First-principles data

Within HSEsol, As(Te) in altaite (PbTe) (site fraction 1/16) (remark: doubtful) is found to have a total spin magnetic moment of the cell of 0.000 μB and a largest local magnetic moment (spin contribution) of 0.000 μB.

Within revPBE, the TiGeO4(010) surface (Cmmm) (film thickness 12.9 Å) is found to have a CBM depth below vacuum of 6.18 eV.